According to r2SCAN, rhombohedral Ti2Mo2C3 in R3m, #160 has a calculated E_gap of 0.00 eV. According to HSE06, monoclinic Rh6PdCu in C2/m, #12 (+0.75% equibiaxial strain in (001)) has a calculated E_gap of 0.00 eV. According to r2SCAN+SOC, BaIrPtO6 in P312 (+1% biaxial strain in the (0001) plane, other dimensions held) (remark: doubtful: the gap is so narrow that the bands may be crossed or inverted) has a calculated E_gap of 0.13 eV. At the PBEsol level, cubic ReCo2Ge in Fm-3m, #225 shows a calculated E_gap of 0.00 eV. According to WC, orthorhombic SnGeSi3 in Imm2, #44 has a calculated E_gap of 0.27 eV. At the PBEsol level, Co2NiIrAl4 in Pmm2 shows a calculated E_gap of 0.00 eV. According to PBEsol, ε-Fe2N-type W2C (under uniaxial strain of +0.8% in the [0001] direction) has a calculated E_gap of 0.00 eV. As measured, unstrained W2C (orthorhombic, Pbcn) has a band gap of 0 eV (metallic, no gap). According to HSE06, rock-salt YSe (under uniaxial strain of +1.6% in the [001] direction) has a calculated E_gap of 0.00 eV. Experiment gives unstrained YSe (Fm-3m) a band gap of 0 eV (a metal, no gap). According to r2SCAN-L, cubic YbPd2 in Fd-3m, #227 (remark: 4f levels left out) has a calculated E_gap of 0.00 eV. According to r2SCAN, rhombohedral Ag3AsSe3 in R3c, #161 has a calculated E_gap of 0.98 eV. At the vdW-DF-C09 level, hexagonal Hf3Zr3PtSb2 in P-62m, #189 shows a calculated E_gap of 0.00 eV. According to LDA, NbCo4Al5 in P4/mmm has a calculated E_gap of 0.00 eV. According to HSE06, monoclinic BaMg2Si2O7 in C2/c, #15 (uniaxially strained by +2% along [100], zero transverse strain) has a calculated E_gap of 6.33 eV. At the rVV10 level, orthorhombic CSe2 in Pnma, #62 (under an applied pressure of 2 GPa) shows a calculated E_gap of 1.29 eV. According to HSE06, trigonal NaBaLaBr6 in P3, #143 has a calculated E_gap of 5.19 eV. At the DD-r2SCANH level, Zn4SSe3 in Amm2 (-1.5% uniaxial strain along [010]) shows a calculated E_gap of 2.80 eV. According to PBEsol+DMFT, orthorhombic Fe5Pt4Ni in Pmmm, #47 has a calculated E_gap of 0.00 eV. According to HISS, orthorhombic Fe5Hg in Cmmm, #65 has a calculated E_gap of 0.00 eV. At the HSE06 level, HfSeTe in I212121 shows a calculated E_gap of 1.97 eV. At the HSE06 level, hexagonal SrAgPb in P-62m, #189 shows a calculated E_gap of 0.00 eV. According to GLLB-SC, ZnWO4 in P2/c (+2% biaxial strain in the (010) plane) has a calculated E_gap of 5.00 eV. At the HSE06 level, monoclinic MgMn2Sn2O5 in Cm, #8 (remark: not the ground state) shows a calculated E_gap of 1.39 eV. At the HSE06 level, hexagonal U2Ta in P6/mmm, #191 shows a calculated E_gap of 0.00 eV. According to HSE06, tetragonal TaCu2In in P4/mmm, #123 has a calculated E_gap of 0.00 eV. According to HSE06, rhombohedral Ag2Zn3In3 in R32, #155 has a calculated E_gap of 0.00 eV. At the HSE06 level, orthorhombic perovskite CaZrO3 (+2.4% equibiaxial strain in (010)) shows a calculated E_gap of 5.50 eV. At the rMS-RPBEl level, antifluorite Rb2O in Fm-3m shows a calculated E_gap of 1.69 eV. According to HSE06, tetragonal ZrTe3 in P4/mmm, #123 has a calculated E_gap of 0.00 eV. Experimentally, ZrTe3 (monoclinic, P21/m) has a band gap of 0 eV (a metal, no gap). At the HSE06+D3(BJ) level, monoclinic C5H10N2O5 in C2/c, #15 shows a calculated E_gap of 6.39 eV. According to HSE06, trigonal Pt2Al3 in P-3m1, #164 (under uniaxial strain of +2% in the [11-20] direction) has a calculated E_gap of 0.00 eV. At the HSE12 level, SrCa5Se6 in C2/m shows a calculated E_gap of 3.35 eV. According to PBEsol, monoclinic Ge7Se6Te in C2/m, #12 (under an applied pressure of 3 GPa) has a calculated E_gap of 0.00 eV.